[r²SCAN shifted to the HSE06 gap] MgZn₄(Se₂O₄)(Se₂O₅)₂(SeO₃)₂ (#1): refractive index at long wavelengths = 1.98, electronic permittivity = 3.93, refractive index at 589 nm = 2.04, birefringence at long wavelengths = 0.071, birefringence at 589 nm = 0.080, Abbe number = 23
[r²SCAN] IrPd₃ (#139): unscreened plasma energy of free electrons = 5.42 eV, least unscreened plasma energy over polarisations = 3.99 eV, plasmonic quality −ε1/ε2 at 633 nm = 0.93, sunlight absorbed by an opaque piece = 21 %, daylight through a 10 nm film = 14 %, width of hyperbolic range = 0.00 eV
[r²SCAN] CaSc3Rh4 (R-3m): electrons per atom (filled shells, Sc 3d) = 1.7, band centre from the Fermi level (filled shells, Sc 3d) = -2.41 eV, electrons per atom (filled shells, Rh 4d) = 8.5, band centre from the Fermi level (filled shells, Rh 4d) = -2.48 eV
[r²SCAN] La₃PdIn₁₁ (#123): electrons per atom (filled shells, La 5d) = 2.5, band centre from the Fermi level (filled shells, La 5d) = -2.20 eV, electrons per atom (filled shells, La 4f) = 0.1, band centre from the Fermi level (filled shells, La 4f) = -1.17 eV, electrons per atom (filled shells, Pd 4d) = 9.3, band centre from the Fermi level (filled shells, Pd 4d) = -3.55 eV
[r²SCAN] Ni₁₄PtZn (#38): formation energy = -0.03 eV/atom
[r²SCAN+rVV10] Sr3MnAs3 (Pnma): magnetic moment = 0.57 μB/atom
[r²SCAN+rVV10] AuIBr (P-1): states at the Fermi level per eV per atom of its element (Au 5d) = 0.44, states at the Fermi level per eV per atom of its element (I 5p) = 0.51, states at the Fermi level per eV per atom of its element (Br 4p) = 0.48
[r²SCAN] Lu₃BC₃ (#63): reflectance (450 nm) = 29 %, reflectance (550 nm) = 32 %, reflectance (633 nm) = 37 %, reflectance (650 nm) = 37 %
[r²SCAN+rVV10 shifted to the HSE06 gap] RaGdAgSe₃ (#63): calculated onset above band gap = 0.50 eV, onset of direct absorption at 10 per μm = 3.23 eV, direct absorption at 589 nm = 0.00 per μm, efficiency of an ideal solar cell 0.5 μm thick by direct absorption = 8.0 %
[r²SCAN] Ba₂LaZn₆ (#191): mean Bader basin volume (Ba) = 28.1 Å³, mean Bader basin volume (La) = 26.7 Å³, mean Bader basin volume (Zn) = 25.4 Å³
[r²SCAN+U] Fr₄CdNi₃F₁₂ (#166): sizes of spin moments (with spin-orbit coupling, Ni) = 1.74 μB
[r²SCAN+U] Rb3Mo10O30 (C2/m): magnetic moment = 0.02 μB/atom
[r²SCAN] Sr₃In₅ (#63): mean Bader basin volume (Sr) = 22.4 Å³, mean Bader basin volume (In) = 36.7 Å³
[r²SCAN] Na₃ScCr₂S₆ (#12): mean Bader charge (Na) = 0.86 e, mean Bader charge (Sc) = 1.88 e, mean Bader charge (Cr) = 1.44 e, mean Bader charge (S) = -1.22 e
[r²SCAN] Y2MoO6 (I41/acd): bulk over shear modulus = 2.78, longitudinal sound speed = 5.87 km/s, transverse sound speed = 2.89 km/s, mean sound speed = 3.25 km/s, Debye temperature = 413 K, minimum lattice thermal conductivity = 1.2 W/(m K)
[r²SCAN with spin–orbit coupling] LiYCdCl₆ (#163): valence spin splitting = 0.00 meV, valence spin splitting coefficient α = 0.00 eV Å, conduction spin splitting = 0.00 meV, conduction spin splitting coefficient α = 0.00 eV Å
[r²SCAN] Ba2CaGa (P4/mmm): electrons per atom (filled shells, Ba 5p) = 6.0, band centre from the Fermi level (filled shells, Ba 5p) = -14.20 eV, electrons per atom (filled shells, Ga 4s) = 1.8, band centre from the Fermi level (filled shells, Ga 4s) = -5.61 eV, electrons per atom (filled shells, Ga 4p) = 2.9, band centre from the Fermi level (filled shells, Ga 4p) = -0.99 eV
[r²SCAN+rVV10] C4H14CuK2N6O8 (P21/c): nearest neighbours (O–H) = 0.98 Å, nearest neighbours (N–H) = 1.01 Å, nearest neighbours (C–O) = 1.27 Å, nearest neighbours (Cu–N) = 1.95 Å, nearest neighbours (K–O) = 2.65 Å
[r²SCAN] SrCa₂LaRh (#123): volume = 37.1 Å³/atom
[r²SCAN+rVV10] CaSnSeS (#25): energy above hull = 82 meV/atom, cohesive energy = 4.26 eV/atom, density = 4.43 g/cm³, formation energy with spin-orbit coupling = -1.394 eV/atom
[r²SCAN] La2PdPt4Si3 (P-4m2): states at Fermi level with spin-orbit coupling = 0.59 per eV per atom
[r²SCAN] TaIrGa (P-62m): electrons per atom (filled shells, Ga 4p) = 2.4, band centre from the Fermi level (filled shells, Ga 4p) = -4.26 eV
[r²SCAN shifted to the HSE06 gap] Hf2RuPdSb2 (I-42d): calculated onset above band gap = 0.70 eV, onset of direct absorption at 10 per μm = 1.99 eV, direct absorption at 589 nm = 15 per μm, efficiency of an ideal solar cell 0.5 μm thick by direct absorption = 17.0 %
[r²SCAN] Rh₂B (#58): elastic constant (C44) = 52.7 GPa, elastic constant (C55) = 136 GPa, elastic constant (C66) = 59.2 GPa